Computed values

Ca$_2$AuGa$_4$Al$_3$ (space group P$\bar{4}$m2, No. 115) by r²SCAN → absorption cross section per unit volume of a small sphere in water from 400 to 700 nm 11 μm²/μm³, absorption cross section per unit volume of a small sphere in water from 700 to 1350 nm 4.5 μm²/μm³
MnNiCu$_2$ (space group P4/mmm, No. 123) by r²SCAN → absorption cross section per unit volume of a small sphere in water from 400 to 700 nm 16 μm²/μm³, absorption cross section per unit volume of a small sphere in water from 700 to 1350 nm 4.2 μm²/μm³
RhZnIn (space group P-62m) by r²SCAN → absorption cross section per unit volume of a small sphere in water from 400 to 700 nm 20 μm²/μm³, absorption cross section per unit volume of a small sphere in water from 700 to 1350 nm 5.5 μm²/μm³
CaNi$_2$Sn (space group Pmma, No. 51) by r²SCAN → absorption cross section per unit volume of a small sphere in water from 400 to 700 nm 23 μm²/μm³, absorption cross section per unit volume of a small sphere in water from 700 to 1350 nm 5.7 μm²/μm³
Mg$_2$Ir$_3$Sn$_2$ (space group R$\bar{3}$m, No. 166) by r²SCAN → absorption cross section per unit volume of a small sphere in water from 400 to 700 nm 20 μm²/μm³, absorption cross section per unit volume of a small sphere in water from 700 to 1350 nm 5.6 μm²/μm³
La$_2$AgZn$_2$ (space group C2/m, No. 12) by r²SCAN → absorption cross section per unit volume of a small sphere in water from 400 to 700 nm 25 μm²/μm³, absorption cross section per unit volume of a small sphere in water from 700 to 1350 nm 4.8 μm²/μm³
CaAg8Al4 (space group I4/mmm) by r²SCAN → absorption cross section per unit volume of a small sphere in water from 400 to 700 nm 18 μm²/μm³, absorption cross section per unit volume of a small sphere in water from 700 to 1350 nm 3.7 μm²/μm³
NbPt$_3$Al$_2$ (space group P4/mmm, No. 123) by r²SCAN → absorption cross section per unit volume of a small sphere in water from 400 to 700 nm 15 μm²/μm³, absorption cross section per unit volume of a small sphere in water from 700 to 1350 nm 5.4 μm²/μm³
Ag$_4$Au$_5$In (space group P4/mmm, No. 123) by r²SCAN → absorption cross section per unit volume of a small sphere in water from 400 to 700 nm 28 μm²/μm³, absorption cross section per unit volume of a small sphere in water from 700 to 1350 nm 1.5 μm²/μm³
Pt$_3$AuBi$_8$ (space group R$\bar{3}$, No. 148) by r²SCAN+rVV10 → absorption cross section per unit volume of a small sphere in water from 400 to 700 nm 11 μm²/μm³, absorption cross section per unit volume of a small sphere in water from 700 to 1350 nm 3.3 μm²/μm³
Zr$_2$AgAl$_3$ (space group R$\bar{3}$m, No. 166) by r²SCAN → absorption cross section per unit volume of a small sphere in water from 400 to 700 nm 14 μm²/μm³, absorption cross section per unit volume of a small sphere in water from 700 to 1350 nm 5.7 μm²/μm³
Ti$_2$TaNb (space group Cmcm, No. 63) by r²SCAN → absorption cross section per unit volume of a small sphere in water from 400 to 700 nm 16 μm²/μm³, absorption cross section per unit volume of a small sphere in water from 700 to 1350 nm 4.7 μm²/μm³